First-principles data

Ti3GeN2 in P63/mmc, -2.25% biaxial strain in the (11-20) plane, other dimensions held by PBEsol -> average DOS within approximately ±0.4 eV of the Fermi level 0.420 states/eV per atom, strain energy per atom 19.91 meV per atom, mean biaxial stress (tension positive) -12.98 GPa
cubic Cs3AsS4 (cesium tetrathioarsenate) in No. 217 by HSE06 -> mean atomic volume 37.6 Å³ per atom
Ag4TeO4S in P213, at 5 GPa by HSE06 -> computed VBM–CBM gap 2.08 eV
tetragonal TiMoRu2 in No. 123, +1.6% (100) biaxial strain by WC -> average Fermi velocity 4.320 10⁵ m/s, strain energy per atom 10.81 meV per atom, mean biaxial stress (tension positive) 7.248 GPa
monoclinic TlAg2AuS2 in No. 15 by LDA -> m_e* 0.35 m_0
monoclinic HfZrPtS6 in No. 8 by rVV10 -> mean atomic volume 21.7 Å³ per atom
LaAgIn2Al in I-4m2 by PBEsol -> mean atomic volume 23.4 Å³ per atom
hexagonal MnCo7 in No. 187 by PBEsol (remark: doubtful) -> elastic constant C44 115.5 GPa, Poisson's ratio ν_H in the Hill approximation 0.262, longitudinal wave velocity of the polycrystalline aggregate 6.512 km/s, transverse elastic wave velocity in the polycrystal 3.700 km/s, Debye temperature from elastic constants 562.7 K